{"formula": "bare CoSi2(111), ending in a Si-Co-Si trilayer", "case": "O atom (bonded to S, and to Si of the surface; one of 2 alike) of intact adsorbed SO2, coverage 0.91 per nm²", "xc": "r²SCAN on r²SCAN+rVV10 geometries", "ground-state q_Bader(O) [e]": -1.32, "Q_Bader of O (final state, incl. core-hole charge) [e]": -0.83, "core-hole-induced increase in the adsorbate's Bader electron count (overestimates CT)": 0.60}